DFT results

alpha-aluminium oxide [R-3c, No. 167], Y–C defect pair ($\mathrm{Y_{Al}}$–$\mathrm{C_{O}}$), charge +3, spin 1/2, about C1 symmetry, nucleus: O with 3 Al at 1.81 to 1.92 Å and 1 Y at 2.48 Å, 2.6 Å from the atom with the most spin / HSE06 hybrid DFT / atomic p spin population ρ$_{p}$ (PAW sphere) 0.016 electrons
monoclinic hafnium dioxide [P2$_{1}$/c, No. 14], Se substitutional on O, charge +1, spin 1/2, on the O site with 3 Hf at a mean 2.08 Å, about C1 symmetry, nucleus: O with 3 Hf at 2.08 to 2.19 Å, 2.55 Å from the atom with the most spin / HSE06 hybrid DFT (remark: this charge is never the stable one) / atomic p spin population ρ$_{p}$ (PAW sphere) 0.039 electrons